First-principles data

amorphous indium-gallium oxide (1:5 In:Ga), O atom (bonded to 3 Ga; 2.93 Å from the defect) at interstitial H (charge -1; as H on metal; nearest metals In at 1.7 Å, Ga at 2.3 Å, Ga at 2.7 Å, Ga at 2.9 Å and Ga at 3.0 Å) | DFT-r2SCAN (remark: not checked against measurements; a learned potential made the glass; usually not the lowest form at this charge; includes a lasting rearrangement of the glass; without the cell's charged background, about 0.2 eV higher per unit of positive charge; with the core hole its sign may differ) | O 1s BE shift (initial state only) vs. mean O BE of the defect-free film 0.37 eV | initial-state chemical shift of the O 1s XPS binding energy from the same atom's defect-free value 0.37 eV